AlGa₂ScS₆ (space group R3) by PET-MAD-S 1.6 (machine-learned potential) (remark: without LO-TO splitting) => highest phonon wavenumber at q = 0 (without LO–TO splitting) 372 cm-1
ordered In₀.₅Al₀.₅Sb (space group P4̄m2), at 2 GPa by r²SCAN (remark: without LO-TO splitting) => highest phonon wavenumber at q = 0 (without LO–TO splitting) 324 cm-1
CdZnHg2Te4 (space group P-42m) by PBEsol (remark: without LO-TO splitting) => highest phonon wavenumber at q = 0 (without LO–TO splitting) 169 cm-1
NbTa₂PO₁₀ (space group Pmm2) by PBEsol (remark: without LO-TO splitting) => highest phonon wavenumber at q = 0 (without LO–TO splitting) 970 cm-1
ordered CuIn₀.₇₅Ga₀.₂₅O₂ (space group P3̄m1) by MACE-MPA-0 (machine-learned potential) (remark: without LO-TO splitting) => highest phonon wavenumber at q = 0 (without LO–TO splitting) 650 cm-1
LaYSc2O6 (space group R32) by SevenNet-0 (machine-learned potential) (remark: without LO-TO splitting) => highest phonon wavenumber at q = 0 (without LO–TO splitting) 660 cm-1
AlSc₂Y₂N₅ (space group R3m) by SevenNet-l3i5 (machine-learned potential) (remark: without LO-TO splitting) => highest phonon wavenumber at q = 0 (without LO–TO splitting) 662 cm-1
Cu₃MgO₄ (space group P3m1) by MACE-MPA-0 (machine-learned potential) (remark: without LO-TO splitting) => highest phonon wavenumber at q = 0 (without LO–TO splitting) 536 cm-1